Computed values

Crystal; System; Method; Remark; ²⁹Si isotropic hyperfine coupling constant [MHz]; Anisotropic ²⁹Si hyperfine constant b (A∥ = a + 2b) [MHz]
elemental silicon (Si); V_Si-Te_Si pair, charge +1, spin 1/2, about Cs symmetry, nucleus: Si with 4 Si at 2.36 Å, 3.81 Å from the atom with the most spin; PBEsol on HSE06 geometries; the isotropic part lacks core polarization; -18.5; -4.21